Calculated properties

rev-vdW-DF2 predicts that the reaction Ni(iPr-amd)2(g) + AlI3(g) + 1/2 H2(g) → NiAl(s) + 2 CH3CH(CH3)NC(CH3)NC(CH3)CH3(g) + 3 HI(g) (iPr-amd: N,N'-diisopropylacetamidinate) (remark: this method missed its lab check, putting depositions too far uphill) has an electronic energy of reaction of 2.19 eV, a Gibbs free energy of reaction at 200 °C and 1 bar partial pressure of each gas of -0.22 eV, a Gibbs free energy of reaction at 300 °C and 1 bar partial pressure of each gas of -0.65 eV and a Gibbs free energy of reaction at 400 °C and 1 bar partial pressure of each gas of -1.06 eV.
RPBE//rev-vdW-DF2 gives molybdenum deposition via Mo(CH2CHCHCH2)3(g) + 3 H2(g) → Mo(s) + 6 C2H4(g) (remark: this method missed its lab check, putting depositions too far uphill) an electronic energy of reaction of -1.33 eV, a Gibbs free energy of reaction at 200 °C and 1 bar partial pressure of each gas of -3.35 eV, a Gibbs free energy of reaction at 300 °C and 1 bar partial pressure of each gas of -3.82 eV and a Gibbs free energy of reaction at 400 °C and 1 bar partial pressure of each gas of -4.27 eV.
rev-vdW-DF2 predicts that the reaction Ti(N(CH3)2)4(g) + 2 SiHCl3(g) → TiSi2(s) + 4 HCN(g) + 4 CH4(g) + 6 HCl(g) (remark: this method missed its lab check, putting depositions too far uphill) has an electronic energy of reaction of 9.79 eV, a Gibbs free energy of reaction at 200 °C and 1 bar partial pressure of each gas of 1.45 eV, a Gibbs free energy of reaction at 300 °C and 1 bar partial pressure of each gas of -0.07 eV and a Gibbs free energy of reaction at 400 °C and 1 bar partial pressure of each gas of -1.59 eV.
optB88-vdW//rev-vdW-DF2 predicts that the reaction 2 HfSi(s) + Si2H6(g) → 2 HfSi2(s) + 3 H2(g) (remark: not checked against measurements) has an electronic energy of reaction of -0.46 eV, a Gibbs free energy of reaction at 200 °C and 1 bar partial pressure of each gas of -1.47 eV, a Gibbs free energy of reaction at 300 °C and 1 bar partial pressure of each gas of -1.65 eV and a Gibbs free energy of reaction at 400 °C and 1 bar partial pressure of each gas of -1.84 eV.
optB88-vdW//rev-vdW-DF2 predicts that the reaction Sc(Me-amd)3(g) + 3 SiH2I2(g) → ScSi(s) + 2 SiHI3(g) + 4 C2H2(g) + 4 HCN(g) + 19/2 H2(g) + N2(g) (Me-amd: N,N'-dimethylacetamidinate) (remark: this method missed its lab check, putting depositions too far uphill) has an electronic energy of reaction of 20.32 eV, a Gibbs free energy of reaction at 200 °C and 1 bar partial pressure of each gas of 7.16 eV, a Gibbs free energy of reaction at 300 °C and 1 bar partial pressure of each gas of 4.91 eV and a Gibbs free energy of reaction at 400 °C and 1 bar partial pressure of each gas of 2.64 eV.
optB88-vdW//rev-vdW-DF2 gives the reaction of 5 TiF4(g) with 13 SiH3CH3(g) to give Ti5Si3(s), 10 SiH2F2(g), 3 H2(g) and 13 CH4(g) (remark: this method missed its lab check, putting depositions too far uphill) an electronic energy of reaction of -5.38 eV, a Gibbs free energy of reaction at 200 °C and 1 bar partial pressure of each gas of -8.23 eV, a Gibbs free energy of reaction at 300 °C and 1 bar partial pressure of each gas of -8.96 eV and a Gibbs free energy of reaction at 400 °C and 1 bar partial pressure of each gas of -9.69 eV.
rev-vdW-DF2 gives the reaction RhCp(CO)2(g) + 11/8 O2(g) → Rh(s) + 3/4 CpH(g) + 5/4 CO2(g) + 2 CO(g) + 1/4 H2O(g) (remark: this method missed its lab check, putting depositions too far uphill) an electronic energy of reaction of -4.34 eV, a Gibbs free energy of reaction at 200 °C and 1 bar partial pressure of each gas of -5.64 eV, a Gibbs free energy of reaction at 300 °C and 1 bar partial pressure of each gas of -5.89 eV and a Gibbs free energy of reaction at 400 °C and 1 bar partial pressure of each gas of -6.14 eV.
RPBE//rev-vdW-DF2 predicts that the reaction WF6(g) + 3 CH3CH(CH3)OH(g) → W(s) + 3 CH3C(CH3)O(g) + 6 HF(g) (remark: this method missed its lab check, putting depositions too far uphill) has an electronic energy of reaction of 4.25 eV, a Gibbs free energy of reaction at 200 °C and 1 bar partial pressure of each gas of 0.21 eV, a Gibbs free energy of reaction at 300 °C and 1 bar partial pressure of each gas of -0.55 eV and a Gibbs free energy of reaction at 400 °C and 1 bar partial pressure of each gas of -1.31 eV.
r2SCAN+rVV10//rev-vdW-DF2 gives the reaction 3 Ni(CO)4(g) + Al(CH3)3(g) → Ni3Al(s) + 12 CO(g) + 3 CH3(g) (remark: this method missed its lab check, putting depositions too far uphill) an electronic energy of reaction of 12.07 eV, a Gibbs free energy of reaction at 200 °C and 1 bar partial pressure of each gas of 4.14 eV, a Gibbs free energy of reaction at 300 °C and 1 bar partial pressure of each gas of 2.66 eV and a Gibbs free energy of reaction at 400 °C and 1 bar partial pressure of each gas of 1.20 eV.
r2SCAN+rVV10//rev-vdW-DF2 gives the reaction Ru(cymene)(chd)(g) + 23/2 O3(g) → Ru(s) + 16 CO2(g) + 17/2 H2(g) + 5/2 H2O(g) (chd: 1,3-cyclohexadiene, cymene: p-cymene) (remark: this method missed its lab check, putting depositions too far uphill) an electronic energy of reaction of -87.13 eV, a Gibbs free energy of reaction at 200 °C and 1 bar partial pressure of each gas of -97.21 eV, a Gibbs free energy of reaction at 300 °C and 1 bar partial pressure of each gas of -99.09 eV and a Gibbs free energy of reaction at 400 °C and 1 bar partial pressure of each gas of -100.97 eV.
r2SCAN+rVV10//rev-vdW-DF2 gives the reaction 8/3 CoAl(s) + Co(tmeda)Cl2(g) → 2/3 AlCl3(s) + 2 AlN(s) + 11/3 Co(s) + 2 C(s) + 4 CH4(g) (tmeda: tetramethylethylenediamine) (remark: this method missed its lab check, putting depositions too far uphill) an electronic energy of reaction of -7.57 eV, a Gibbs free energy of reaction at 200 °C and 1 bar partial pressure of each gas of -9.66 eV, a Gibbs free energy of reaction at 300 °C and 1 bar partial pressure of each gas of -10.01 eV and a Gibbs free energy of reaction at 400 °C and 1 bar partial pressure of each gas of -10.35 eV.
RPBE//rev-vdW-DF2 gives the reaction Ti(CH3)2Cp2(g) + 1/2 Si2Cl6(g) + 11/2 H2(g) → TiSi(s) + 6 C2H4(g) + 3 HCl(g) (remark: this method missed its lab check, putting depositions too far uphill) an electronic energy of reaction of 1.75 eV, a Gibbs free energy of reaction at 200 °C and 1 bar partial pressure of each gas of 0.01 eV, a Gibbs free energy of reaction at 300 °C and 1 bar partial pressure of each gas of -0.44 eV and a Gibbs free energy of reaction at 400 °C and 1 bar partial pressure of each gas of -0.87 eV.